crystal & symmetry & system & functional & remark & result \\
\hline
gaseous AlMe2(iBu) & - & name: isobutyldimethylaluminium & binary-encounter-Bethe (BEB) theory on Hartree-Fock orbitals with an ωB97M-V threshold & not checked against measurements & 10 eV total electron ionisation (EI) cross-section 0.148 Å²; 12 eV total electron ionisation (EI) cross-section 0.672 Å²; 15 eV total electron ionisation (EI) cross-section 2.39 Å²; 20 eV total electron ionisation (EI) cross-section 7.11 Å²; 30 eV total electron ionisation (EI) cross-section 13.7 Å²; 50 eV total electron ionisation (EI) cross-section 19.0 Å² \\
non-crystalline InGaZnO4 formed by cooling at 3 kelvin per picosecond & - & Ga atom (neighbours O at 1.82, 1.84 and 1.96 Å; H at 1.72 and 1.76 Å; nearest metal Zn at 2.89 Å; 1.66 Å from the defect) at an O vacancy holding two H (charge 0; as two H on metals; the missing O was bonded to 2 In, 1 Ga and 1 Zn; nearest metals Ga at 1.7 Å, Zn at 2.0 Å, In at 2.2 Å, In at 2.6 Å and Zn at 3.3 Å) & LAK on r2SCAN geometries & such values missed their lab check; a learned potential made the glass & NQCC C_Q for Ga-71 -12.1 MHz; asymmetry η_Q of the quadrupole coupling tensor 0.86 \\
V_O–2H complex near the interface of a-SiO2 on a-InGaZnO4 & - & d_int = 0.3 Å (in a-SiO2, from interface #1) & HSE06 & one site in one model; a metastable level; this method missed its lab check & (+1/0) charge transition level above the VBM of amorphous InGaZnO4 0.88 eV \\
thermal Ir ALD (CpIr(COD) + N2H4) on Ir(111) & - & doses: 10 Pa for 2 s then 100 Pa for 10 s, with 5 s purges, cod: 1,5-cyclooctadiene & a mean-field microkinetic model on rev-vdW-DF2 (worse than guessing on published processes) & this model missed its lab check; the model has no sink for the precursor's carbon, so any that stays limits growth; no growth of Ir; that may be false, as this functional puts deposition too far uphill & net GPC (Ir, 100 °C) 0.00 atoms/nm² \\
isolated slab of 6 cation layers cleaved from bulk rutile SnO2 (P42/mnm) along the (101) plane & - & 1 O replaced by NH on each surface per 27 Å² cell & r2SCAN+rVV10 & not checked against measurements; sensitive to the arrangement of H & magnitude of the vacuum-level step across the film 0.00 eV; ionisation energy change ΔIE from the bare film (bulk band-edge reference, two-face average) -0.98 eV \\
(0001)-oriented α-Al2O3 with its surface hydroxylated to 15.3 bridging OH per nm² & - & Mo atom (in Cl3HMoO; bonded to O and 3 Cl, and to O of the surface) of the adsorbed product of the step O-MoCl4* + H2O → O-MoCl3(OH)* + HCl (earlier: MoCl5 binds at O-H and loses Cl as HCl), adsorbed at an areal density of 0.73/nm² & r2SCAN on r2SCAN+rVV10 geometries & the product may have lower forms; less sure, as electrons probably drifted into a level that the hole pulls down & Bader charge on Mo in the core-hole state, including the charge of the hole 1.99 e; site-resolved Mo spin moment after core-hole creation 0.86 μB; adsorbate Bader electron gain in the core-hole state (overstates charge transfer) 0.47 \\
SiO2/GaN stack with interfaces on the polar GaN faces & - & Ga atom (bonded to 3 N at 1.93 to 1.94 Å; 2.0 Å from the defect's centre; 5.9 Å into the GaN from the interface at the Ga face (0001) of GaN) at an N vacancy (charge +1; 5.9 Å into the GaN from the interface at the N face (000-1) of GaN) in a stack & r2SCAN ΔSCF on HSE06 geometries & atoms' shifts narrowly missed their lab check; one small model of the interface & change in the same atom's Ga 2p binding energy on introducing the defect 0.55 eV \\
monoclinic HfO2 & P2_1/c, no. 14 & silver-for-hafnium substitution, total magnetic moment 0 μB for q = +1 and 1 μB for q = 0 & DD-r2SCAN & one charge is never the lowest (negative U); from an extrapolated curve; such values missed their lab check & Franck–Condon relaxation energy in charge state +1 after a vertical transition from charge state 0 4.45 eV \\